compound; system; theory; remark; result
two-atom system of uncharged V and Y in free space; lowest electronic state found, relative to the separate atoms; scalar-relativistic LDA; not checked against measurements; "two-body interaction energy at 0.6 Å separation 860.8 eV; two-body interaction energy at 0.7 Å separation 511.9 eV; two-body interaction energy at 0.8 Å separation 303.3 eV; two-body interaction energy at 0.9 Å separation 181.4 eV; two-body interaction energy at 1 Å separation 112.6 eV; two-body interaction energy at 1.1 Å separation 69.19 eV"
two-atom system of uncharged S and Rb in free space; lowest electronic state found, relative to the separate atoms; scalar-relativistic Hartree-Fock; not checked against measurements; "two-body interaction energy at 0.2 Å separation 10966.2 eV; two-body interaction energy at 0.25 Å separation 6729.6 eV; two-body interaction energy at 0.3 Å separation 4383.5 eV; two-body interaction energy at 0.35 Å separation 3019.9 eV; two-body interaction energy at 0.4 Å separation 2181.7 eV; two-body interaction energy at 0.45 Å separation 1613.6 eV"
an isolated pair of neutral Mo and Hf atoms; lowest electronic state found, relative to the separate atoms; scalar-relativistic r2SCAN; not checked against measurements; "two-body interaction energy at 0.35 Å separation 10130.1 eV; two-body interaction energy at 0.4 Å separation 6936.9 eV; two-body interaction energy at 0.45 Å separation 4861.1 eV; two-body interaction energy at 0.5 Å separation 3418.3 eV; two-body interaction energy at 0.6 Å separation 1787.3 eV; two-body interaction energy at 0.7 Å separation 1010.6 eV"
two-atom system of uncharged Be and Tl in free space; lowest electronic state found, relative to the separate atoms; scalar-relativistic Hartree-Fock; "not checked against measurements; lacks spin-orbit coupling, which matters here"; "two-body interaction energy at 0.7 Å separation 199.7 eV; two-body interaction energy at 0.8 Å separation 123.3 eV; two-body interaction energy at 0.9 Å separation 77.89 eV; two-body interaction energy at 1 Å separation 50.59 eV; two-body interaction energy at 1.1 Å separation 33.70 eV; two-body interaction energy at 1.2 Å separation 22.86 eV"